DFT results

At the r²SCAN level, the NaNi2Si2(1 0 5) surface (I4/mmm, no. 139) (non-spin-polarized) shows a surface energy of 1.07 J/m².